formula & symmetry & system & functional & result \\
\hline
As$_7$BiCu$_{23}$GaS$_{32}$ & Cm & - & r2SCANh & energy of formation -0.31 eV/atom \\
Co2TaAl & P63/mmc & - & DFT (r2SCAN) & volume 13.5 Å³/atom \\
KTa12N16 & P-3m1 & - & DFT (r2SCAN) & density 10.20 g/cm³; cohesive energy 6.89 eV/atom; states at Fermi level 0.363 per eV per atom \\
Al$_2$S$_4$Sn & I4 & - & r2SCAN+rVV10 & density 3.12 g/cm³; energy above competing phases 46 meV/atom; cohesive energy 4.33 eV/atom \\
Cs8K4La4H3F21 & P-1 & (-111) surface & DFT (r2SCAN) & surface energy 0.27 J/m2 \\
O$_4$Ti$_2$V & Imma & - & DFT (r2SCAN) & net moment 0.14 μB/atom \\
Ge$_2$Li$_4$S$_4$Te$_3$Zn & C2 & - & r2SCAN+rVV10 & calculated band gap 1.70 eV \\
alpha-Bi$_2$O$_5$Se & - & - & r2SCAN+rVV10 & density 7.61 g/cm³; energy above competing phases -52 meV/atom; cohesive energy 4.01 eV/atom \\
Ni5Fe4Te4 & I4/m & - & DFT (r2SCAN) & density 7.63 g/cm³; energy above competing phases 218 meV/atom; cohesive energy 3.86 eV/atom; states at Fermi level 0.60 per eV per atom \\
Sr2Ca3V3O13 & P63/m & - & r2SCAN+U & density 3.63 g/cm³; energy above competing phases 25 meV/atom \\
NiPdTi & P4/nmm & - & DFT (r2SCAN) & net moment 0.00 μB/atom \\
O$_7$Sr$_3$Ti$_2$ & Pmm2 & - & r2SCAN+U & energy of formation -3.33 eV/atom \\
AlCrO$_4$Zn & Imma & - & r2SCAN+U & net moment 0.00 μB/atom \\
CaReO4 & Cmcm & (111) surface & DFT (r2SCAN) & surface energy 0.91 J/m2 \\
B5O3N3 & P-62m & - & DFT (r2SCAN) & energy of formation -1.89 eV/atom \\
ThGe & P63/mmc & - & DFT (r2SCAN) & energy of formation -0.62 eV/atom \\